Calculations on a film of cubic Si(100) on t-ZrO$_2$(001), coincidence cell 2 with r²SCAN+rVV10 yield a work of separation of 1.22 J/m², a shortest distance across of 1.70 Å and an interface dipole of 0.530 eV.

Calculations on Im-3m Ta(110) on C2/c Ta2O5(100) with r²SCAN+rVV10 (remark: this method failed a lab check: work of separation) yield a work of separation of 2.49 J/m².

With r²SCAN+rVV10, we obtain for P213 PdGa(111) on Fm-3m Cu(111), fit 2 a work of separation of 2.82 J/m², a shortest distance across of 2.36 Å and a contact potential of -0.249 eV.

With r²SCAN+rVV10, we obtain for a film of TiSi$_2$(010) (Cmcm) on rhombohedral Bi$_2$Se$_3$(0001) (remark: this method failed a lab check: work of separation) a work of separation of 1.23 J/m².

With r²SCAN+rVV10, we obtain for P21/c La2SiO5(100) on P4/nmm Ba2OTe(001) a work of separation of 0.886 J/m², a shortest distance across of 2.89 Å and an interface dipole of -0.823 eV.

With r²SCAN+rVV10, we obtain for R-3c Ga2O3(0001) on Fm-3m Xe(111) a work of separation of 0.229 J/m², a shortest distance across of 3.36 Å and an interface dipole of 0.379 eV.

Calculations on a film of face-centered cubic Al(111) on high-temperature hexagonal BaAl$_2$O$_4$(10$\bar{1}$0), coincidence cell 2 with r²SCAN+rVV10 (remark: this method failed a lab check: work of separation) yield a work of separation of 1.29 J/m².

With r²SCAN+rVV10, we obtain for a film of hexagonal WS$_2$(0001) on hexagonal MoSe$_2$(0001), coincidence cell 2 a work of separation of 0.307 J/m², a shortest distance across of 3.43 Å and an interface dipole of 0.0256 eV.

With r²SCAN+rVV10, we obtain for Fm-3m Cu(100) on Fm-3m CaS(100) (remark: this method failed a lab check: work of separation) a work of separation of 0.973 J/m².

With r²SCAN+rVV10, we obtain for a film of cubic TiN(100) on cubic VFeSb(110), coincidence cell 2 (remark: this method failed a lab check: work of separation) a work of separation of 1.81 J/m².

Calculations on Fd-3m Ag2MoO4(110) on P42/mnm SnO2(100) with r²SCAN+rVV10 yield a work of separation of 1.07 J/m², a shortest distance across of 2.06 Å and an interface dipole of -0.537 eV.

Calculations on a film of tetragonal ZnF$_2$(100) on tetragonal SnO$_2$(110), coincidence cell 4 with r²SCAN+rVV10 yield a work of separation of 1.54 J/m², a shortest distance across of 1.90 Å and an interface dipole of 0.0721 eV.

With r²SCAN+rVV10, we obtain for I4/mmm Sr4As2O(110) on I-42d CuInSe2(101) a work of separation of 1.04 J/m², a shortest distance across of 2.57 Å and an interface dipole of -2.84 eV.

With r²SCAN+rVV10, we obtain for a film of trigonal PtSe$_2$(0001) on m-LaVO$_4$(001) (remark: this method failed a lab check: work of separation) a work of separation of 0.380 J/m².

With r²SCAN+rVV10, we obtain for a film of cubic RuAl(100) on tetragonal BaMoO$_4$(001), coincidence cell 3 (remark: this method failed a lab check: work of separation) a work of separation of 1.38 J/m².

With r²SCAN+rVV10, we obtain for F-43m NbRuSb(100) on Cmcm SnSe(010) a work of separation of 1.49 J/m², a shortest distance across of 2.50 Å and an interface dipole of -0.0916 eV.

With r²SCAN+rVV10, we obtain for a film of orthorhombic GdScO$_3$(110) on hexagonal WS$_2$(0001) a work of separation of 0.410 J/m², a shortest distance across of 2.99 Å and an interface dipole of -0.306 eV.

With r²SCAN+rVV10, we obtain for Pm-3m YZn(111) on P63/mmc Cr2AlC(0001) a work of separation of 3.88 J/m², a shortest distance across of 2.58 Å and a contact potential of -0.765 eV.

Calculations on Ru(0001) in contact with Hf-ended orthorhombic perovskite-type SrHfO$_3$(010) with r²SCAN+rVV10 (remark: this method failed a lab check: a work of adhesion's change between two substrates) yield a work of separation of 1.68 J/m², a work of adhesion (at most twice the metal's surface energy) of 1.68 J/m² and a contact angle of 119 degrees.

With r²SCAN+rVV10, we obtain for a film of rhombohedral CuAlO$_2$(01$\bar{1}$2) on cubic Si(110) a work of separation of 1.20 J/m², a shortest distance across of 1.71 Å and an interface dipole of -0.225 eV.

With r²SCAN+rVV10, we obtain for a film of 1T-PtTe$_2$(0001) on tetragonal WSi$_2$(110) a work of separation of 1.26 J/m², a shortest distance across of 2.66 Å and a contact potential of 0.151 eV.

With r²SCAN+rVV10, we obtain for a film of body-centered cubic Nb(110) on hexagonal CdSe(10$\bar{1}$0) (remark: this method failed a lab check: work of separation) a work of separation of 1.93 J/m².

Calculations on a film of cubic Xe(110) on orthorhombic InS(101) with r²SCAN+rVV10 yield a work of separation of 0.142 J/m², a shortest distance across of 3.91 Å and an interface dipole of -0.160 eV.

Calculations on a film of hexagonal Mg(0001) on orthorhombic SrZrO$_3$(010), coincidence cell 4 with r²SCAN+rVV10 (remark: this method failed a lab check: work of separation) yield a work of separation of 0.853 J/m².